Experiment gives CoP2 (P21/c) a density of 5.08 g/cm³ (monoclinic, 300 K). When cobalt diphosphide (CoP2) in P2_1/c, No. 14 is calculated with DFT (r2SCAN), the crystal density is 5.17 g/cm^3, the energy relative to the most stable decomposition products is -10 meV atom⁻¹ and the E_coh per atom is 4.35 eV per atom. When Ba2CuO2(BO3) in Pnma, No. 62 (spin-unpolarized) is calculated with DFT (r2SCAN), the crystal density is 4.96 g/cm^3 and the E_coh per atom is 5.52 eV per atom. When AgZn2InS4 in P-3m1, No. 164 is calculated with r2SCAN+rVV10, the crystal density is 4.90 g/cm^3, the energy relative to the most stable decomposition products is 19 meV atom⁻¹ and the E_coh per atom is 3.43 eV per atom. We ran r2SCAN+rVV10 on Ag2ZnPtS4 in P1 and found that its crystal density is 6.09 g/cm^3, its energy relative to the most stable decomposition products is 144 meV atom⁻¹, its E_coh per atom is 3.61 eV per atom and its DOS(EF) is 0.15 per eV per atom.